First-principles data

Calculations on neutral V_Zn in Zn4Ag8Ca (C2/m, No. 12) (relative to the pure elements, supercell of 26 atoms) with r2SCAN+D3(BJ) yield a defect formation energy of 1.01 eV. Calculations on a neutral Ge vacancy (site 1 of 7) in Ge7Si5 (Pm) (24-atom cell, Ge-rich) with PBEsol yield a defect formation energy of 2.74 eV. Calculations on neutral O_i in cubic TiRb2F6 (relative to the pure elements, supercell of 36 atoms) with SevenNet-0 (machine-learned potential) yield a defect formation energy of 2.26 eV. With PBEsol, we obtain for neutral V_Cr (site 3 of 3) in Cr5CsS8 (C2/m, No. 12) (relative to the pure elements, supercell of 28 atoms) (remark: not the ground state) a defect formation energy of 2.45 eV. Calculations on neutral Cd_Hg in ZnHgCd4Se6 (P3m1, No. 156) (relative to the pure elements, supercell of 48 atoms) with PBEsol yield a defect formation energy of -0.75 eV. Calculations on neutral V_Lu (site 4 of 4) in Lu4Sr3O9 (R3, No. 146) (relative to the pure elements, supercell of 32 atoms) with MACE-MPA-0 (machine-learned potential) yield a defect formation energy of 11.68 eV. With LDA, we obtain for neutral Mg_Co in CoRhMgSi (F-43m, No. 216) (relative to the pure elements, supercell of 32 atoms) (remark: doubtful: it includes the strain energy of another functional's geometry) a defect formation energy of 1.36 eV. With r2SCAN+rVV10, we obtain for a neutral Ge vacancy (site 2 of 9) in Ge9Si2C (P3m1) (48-atom cell, from the pure elements) (remark: doubtful: it includes the strain energy of another functional's geometry) a defect formation energy of 3.14 eV. Calculations on a neutral As vacancy (site 8 of 8) in In3GaAl4As8 (Pm) (32-atom cell, from the pure elements) with PBEsol+D3(BJ) (remark: doubtful: it includes the strain energy of another functional's geometry) yield a defect formation energy of 3.04 eV. With r²SCAN, we obtain for neutral In_Ga (site 1 of 2) in AlGa2InP4 (I-4, No. 82) (relative to the pure elements, supercell of 40 atoms) a defect formation energy of 0.48 eV. Calculations on a neutral Mg vacancy (12-fold site) in SrMg6Au4 (P-6m2) (33-atom cell, from the pure elements) with r2SCAN+SOC (remark: doubtful: it includes the strain energy of another functional's geometry) yield a defect formation energy of 1.34 eV. With PBEsol, we obtain for neutral Hf_In in InHf2N (R3m, No. 160) (relative to the pure elements, supercell of 28 atoms) a defect formation energy of 0.85 eV. With r2SCAN+D3(BJ), we obtain for neutral Al_Mg in Al4MgCa (F-43m, No. 216) (relative to the pure elements, supercell of 48 atoms) (remark: doubtful: it includes the strain energy of another functional's geometry) a defect formation energy of 0.85 eV. With PBEsol, we obtain for a neutral Te-on-Cd antisite in CdZn3Se2Te2 (R3m) (32-atom cell, from the pure elements) a defect formation energy of 2.61 eV. Calculations on a neutral Al vacancy (site 3 of 5) in Ba2MgAl7 (P-4m2) (30-atom cell, from the pure elements) with HSE06 (remark: doubtful: it includes the strain energy of another functional's geometry) yield a defect formation energy of 1.27 eV. Calculations on a neutral Li interstitial in Cs3MnH5 (I4/mcm) (36-atom cell, from the pure elements) with PBEsol yield a defect formation energy of 0.18 eV. With WC, we obtain for neutral V_Te (site 5 of 5) in Sn2Ge4SeTe5 (P1, No. 1) (relative to the pure elements, supercell of 24 atoms) (remark: doubtful: it includes the strain energy of another functional's geometry) a defect formation energy of 1.56 eV. With PBEsol, we obtain for neutral V_Mo (site 5 of 5) in Mo14WNb (P4/mmm, No. 123) (relative to the pure elements, supercell of 32 atoms) a defect formation energy of 3.16 eV. With r2SCAN+D4, we obtain for neutral N_i in zincblende GaN (Ga-rich case, periodic cell with 32 atoms) (remark: doubtful: it includes the strain energy of another functional's geometry) a defect formation energy of 6.38 eV. Calculations on a neutral W vacancy in MoWO6 (P4mm) (32-atom cell, from the pure elements) with PBEsol (remark: doubtful: the cell's symmetry or starting geometry may have kept it from a lower structure) yield a defect formation energy of 16.32 eV. With HSE06, we obtain for neutral V_Nb (next to 4 C and 2 N) in Nb2Ti3CN4 (I4mm, No. 107) (relative to the pure elements, supercell of 50 atoms) (remark: doubtful: it includes the strain energy of another functional's geometry) a defect formation energy of 2.97 eV. Calculations on neutral Br_i in CdTlAsBr6 (P312, No. 149) (relative to the pure elements, supercell of 27 atoms) with MACE-MPA-0+D3(BJ) (machine-learned potential) yield a defect formation energy of -0.17 eV. With HSE06, we obtain for neutral V_Zr in TiZrSi2Se2 (P4mm, No. 99) (relative to the pure elements, supercell of 48 atoms) (remark: doubtful: it includes the strain energy of another functional's geometry) a defect formation energy of 5.24 eV. Calculations on neutral Mn_i in MnRbO6I (P312, No. 149) (relative to the pure elements, supercell of 27 atoms) with PBEsol yield a defect formation energy of 1.67 eV. With PBEsol, we obtain for neutral Zr_i in CoZr6As2 (P31m, No. 157) (relative to the pure elements, supercell of 27 atoms) a defect formation energy of 4.95 eV. With PET-OMat-S (machine-learned potential), we obtain for neutral V_Zn in ZnSc2Y (P4/mmm, No. 123) (relative to the pure elements, supercell of 32 atoms) a defect formation energy of 1.58 eV. Calculations on neutral V_La (next to 6 Al, 2 Au and 3 La) in Al3AuLa3 (C2/m, No. 12) (relative to the pure elements, supercell of 42 atoms) with LDA (remark: doubtful: it includes the strain energy of another functional's geometry) yield a defect formation energy of 2.26 eV. Calculations on a neutral Cu interstitial in Ca2CuN2 (I4/mmm) (25-atom cell, from the pure elements) with r²SCAN yield a defect formation energy of 1.55 eV. With HSE06, we obtain for a neutral Pd-on-Sn antisite in YPd5Sn (P4/mmm) (28-atom cell, from the pure elements) (remark: doubtful: it includes the strain energy of another functional's geometry) a defect formation energy of 3.20 eV. Calculations on neutral Sn_Hf in SnHfSe2Te2 (P-3m1, No. 164) (relative to the pure elements, supercell of 24 atoms) with r2SCAN+D3(BJ) yield a defect formation energy of 3.17 eV. Calculations on neutral Al_As (site 1 of 4) in Al5Ga2BAs8 (Fmm2, No. 42) (relative to the pure elements, supercell of 32 atoms) with BEEF-vdW (remark: doubtful: it includes the strain energy of another functional's geometry) yield a defect formation energy of 2.97 eV. Calculations on a neutral H interstitial in BeSe (P4/nmm) (64-atom cell, Se-rich) with PBEsol+D3(BJ) (remark: doubtful: it includes the strain energy of another functional's geometry) yield a defect formation energy of 2.11 eV.